Relaxed structures from a DFT study of the aqueous oxidation of the Si-H bond of Si(SiH3)3-H (a cluster model of silicon) by HO2⁻; 2 further explicit waters, multistep oxidation

They can include metastable forms and fragments. Learned potentials proposed many of the starting structures.

The reactants' complex (15 H, 4 O and 4 Si atoms, charge -1, singlet), relaxed in B3LYP-D4 in a continuum of water:
23
pbc="F F F"
Si -1.49 -0.161 -1.947
Si -0.097 1.458 -0.978
Si -0.812 2.031 1.175
Si 2.136 0.769 -0.969
H -0.211 2.661 -1.863
O 1.214 -0.899 2.026
O 0.284 -0.807 0.897
O -1.877 -1.728 2.041
O 0.812 -2.96 -0.464
H -1.912 -1.202 -0.979
H -0.808 -0.832 -3.087
H -2.72 0.488 -2.481
H 0.281 1.91 2.172
H -1.972 1.216 1.616
H -1.262 3.455 1.207
H 2.721 0.802 0.4
H 2.311 -0.597 -1.527
H 2.976 1.682 -1.797
H 1.849 -0.186 1.835
H -2.432 -0.959 2.234
H -1.057 -1.342 1.588
H 0.623 -2.103 0.051
H 1.441 -2.698 -1.15

The products' complex (15 H, 4 O and 4 Si atoms, charge -1, singlet), relaxed in B3LYP-D4 in a continuum of water:
23
pbc="F F F"
Si -1.696 0.953 -1.757
Si 0.124 0.115 -0.507
Si 1.163 -1.495 -1.887
Si 1.66 1.9 -0.339
H -3.09 0.577 1.656
O -2.89 -0.365 1.561
O -0.319 -0.476 0.937
O 0.283 -3.004 1.45
O 0.741 0.655 3.085
H -2.411 2.046 -1.038
H -1.227 1.511 -3.058
H -2.702 -0.103 -2.064
H 1.554 -0.89 -3.193
H 0.265 -2.647 -2.183
H 2.401 -2.048 -1.267
H 2.932 1.49 0.322
H 2.011 2.42 -1.692
H 1.105 3.042 0.444
H -1.915 -0.396 1.33
H 1.246 -3.027 1.548
H 0.07 -2.043 1.261
H 0.366 1.546 3.122
H 0.328 0.239 2.271

An intermediate (15 H, 4 O and 4 Si atoms, charge -1, singlet), relaxed in B3LYP-D4 in a continuum of water:
23
pbc="F F F"
Si 0.093 0.211 2.156
Si -0.72 0.912 0.074
Si -3.001 0.63 -0.374
Si 0.582 2.267 -1.344
H -1.12 2.268 0.821
O -0.128 -0.587 -0.928
O -0.738 -1.835 -0.466
O 1.531 -3.226 0.387
O 2.542 -0.951 -0.768
H 0.724 -1.137 2.272
H 1.121 1.185 2.636
H -1.002 0.248 3.172
H -3.775 0.526 0.9
H -3.531 1.842 -1.069
H -3.409 -0.537 -1.21
H 1.59 3.007 -0.527
H 1.335 1.644 -2.473
H -0.298 3.309 -1.954
H 0.036 -2.34 -0.112
H 1.601 -3.127 1.349
H 2.084 -2.495 0.02
H 1.574 -0.763 -0.905
H 2.912 -1.052 -1.657
